{"formula": "bare amorphous Al2O3", "case": "Cl atom (in ClH2Si; bonded to Si) of reacted SiH2Cl2 (split into ClH2Si (on O) and Cl (on Al)), coverage 0.90 per nm²", "xc": "r²SCAN ΔSCF on r²SCAN+rVV10 geometries", "remark": "not checked against measurements; one small patch, and a learned potential made the glass; other products may be lower", "EB(Cl 2p3/2) − EB(Cl 2p3/2, Cl bonded to Si in SiH2Cl2 gas) [eV]": -0.49, "Cl 2p3/2 CLS in the initial-state approximation, relative to Cl bonded to Si in isolated SiH2Cl2 molecules [eV]": 0.39, "final-state term of ΔBE(Cl 2p3/2) vs. gas-phase SiH2Cl2 (reference Cl bonded to Si) [eV]": -0.88}